Computed values

* InGa₂Al₅As₈ in Cm, Zn substituting for Al (ZnAl) (site 1 of 5), 1 out of 10: PET-OMAD-S+D3(BJ) (machine-learned potential) substitution energy 0.9 eV
* K2NiF4-type Ca₂SiO₄, W substituting for Ca (WCa), 1 out of 10: HSE06 hybrid DFT (remark: doubtful: it includes the strain energy of another functional's geometry) substitution energy 9.2 eV
* stannite Cu₂HgSnSe₄ in I4̄2m, Bi substituting for Sn (BiSn), 1 out of 5: SevenNet-l3i5 (machine-learned potential) substitution energy 0.5 eV
* Ga₄P₃Sb in Amm2, Te substituting for Sb (TeSb), 1 out of 4: GGA-PBEsol substitution energy 0.2 eV
* IrBiS in Pca2₁, Pb substituting for Bi (PbBi), 1 out of 8: GGA-PBEsol substitution energy 0.6 eV
* MnPtPd₂ in P4/mmm, Cr substituting for Mn (CrMn), 1 out of 8: PET-OMat-S (machine-learned potential) substitution energy 0.6 eV
* CaTaPd₆ in P4/mmm, In substituting for Pd (InPd) (next to 4 Ca and 8 Pd), 1 out of 24: GGA-PBEsol substitution energy -0.1 eV
* tetragonal SrHfO3 in I4/mcm, Re substituting for Sr, 1 in 6: MACE-MPA-0 (machine-learned potential) substitution energy 10.2 eV
* LaCo₄B₄ in P4₂/n, Sr substituting for La (SrLa), 1 out of 4: r2SCAN+SOC (remark: doubtful: it includes the strain energy of another functional's geometry) substitution energy 1.0 eV
* La₁₂In₃Ga in P4/mmm, Hf substituting for La (HfLa) (site 3 of 5), 1 out of 24: r2SCAN meta-GGA substitution energy 1.0 eV
* Ti₁₀Ge₇ in P3̄1m, Mn substituting for Ti (MnTi) (site 2 of 3), 1 out of 20: HSE06 hybrid DFT substitution energy 1.0 eV
* Hf₄ZrS₅Se₅ in P3m1, I substituting for S (IS) (site 2 of 5), 1 out of 15: DFT-LDA (remark: doubtful: it includes the strain energy of another functional's geometry) substitution energy 0.6 eV
* Mg₅Ga₂ in C2/c, Cd substituting for Ga (CdGa), 1 out of 8: PBEsol+D3(BJ) (remark: doubtful: it includes the strain energy of another functional's geometry) substitution energy 0.4 eV
* NaFeO₂ in Pc, Cl substituting for O (ClO) (site 2 of 2), 1 out of 16: DFT-LDA (remark: doubtful: it includes the strain energy of another functional's geometry) substitution energy 2.2 eV
* Nb2Cu3Si in P63/mmc, Ta substituting for Nb, 1 in 12: MACE-MPA-0 (machine-learned potential) substitution energy 0.2 eV
* Ni₈AgCu₃Sn₄ in P4/mmm, Sb substituting for Sn (SbSn) (next to 4 Ag, 2 Cu and 8 Ni), 1 out of 8: r2SCAN meta-GGA substitution energy 0.2 eV
* Ge₅Si₉C₂ in Pm, In substituting for Si (InSi) (site 4 of 9), 1 out of 18: DFT-LDA (remark: doubtful: it includes the strain energy of another functional's geometry) substitution energy 1.2 eV
* RuAl2 in Fddd, Ti substituting for Ru, 1 in 8: SevenNet-0 (machine-learned potential) substitution energy 1.4 eV
* Ag₂CuAl₄ in R3m, In substituting for Al (InAl) (next to 3 Ag, 6 Al and 3 Cu), 1 out of 16: GGA-PBEsol substitution energy 0.5 eV
* La₃Ni₄Ga₂ in C2/m, Al substituting for Ga (AlGa), 1 out of 6: HSE06 hybrid DFT (remark: doubtful: it includes the strain energy of another functional's geometry) substitution energy 0.1 eV
* SrH₁₂O₆Cl₂ in P321, Br substituting for Cl (BrCl), 1 out of 4: HSE06 hybrid DFT substitution energy 0.4 eV
* PtNi3O6 in R3, Co substituting for Ni (site 3 of 3), 1 in 12: GGA-PBEsol substitution energy -0.4 eV
* La2STe2 in Cmc21, Se substituting for Te (10-fold site), 1 in 12: r2SCAN meta-GGA substitution energy -0.6 eV
* Pd₅Si in Cmcm, Al substituting for Si (AlSi), 1 out of 6: r2SCAN+rVV10 substitution energy -0.4 eV
* LaIrZn in P31m, Ga substituting for Zn (GaZn), 1 out of 9: mBEEF (remark: doubtful: it includes the strain energy of another functional's geometry) substitution energy -0.7 eV
* ScIn₂AlN₄ in P2/m, As substituting for N (AsN) (next to 2 Al, 3 In and 1 Sc), 1 out of 16: HSE06 hybrid DFT (remark: doubtful: it includes the strain energy of another functional's geometry) substitution energy 3.0 eV
* Li₂TiTeO₆ in R3, Mn substituting for Li (MnLi) (3-fold site), 1 out of 8: HSE06 hybrid DFT (remark: doubtful: it includes the strain energy of another functional's geometry) substitution energy 1.6 eV
* Mg₉LaY₂ in R3̄m, Ba substituting for La (BaLa), 1 out of 4: PET-MAD-S 1.6 (machine-learned potential) substitution energy 0.1 eV
* Zr4GaSi in I422, Li substituting for Ga, 1 in 4: MACE-MPA-0 (machine-learned potential) substitution energy 2.2 eV
* Mg2SiO4 in Cmc21, H substituting for O (site 1 of 4), 1 in 24: HSE06 hybrid DFT substitution energy 7.2 eV
* ZrTi₂N₃ in P3̄m1, C substituting for N (CN) (site 2 of 4), 1 out of 24: AM05 (remark: doubtful: it includes the strain energy of another functional's geometry) substitution energy 2.1 eV
* Rb₂PdHg₂Cl₈ in C2/m, F substituting for Cl (FCl) (1-fold site), 1 out of 16: GGA-PBEsol substitution energy -1.0 eV